Computed values

PBEsol+DMFT predicts that MnCoP2 (P4/mmm) (under 6 GPa pressure) has a theoretical VBM–CBM gap of 0.00 eV.